## monoclinic PtSSe [Pm, no. 6], atomically thin sheet, 1-layer
r2SCAN+SOC results
electron affinity: 4.42 eV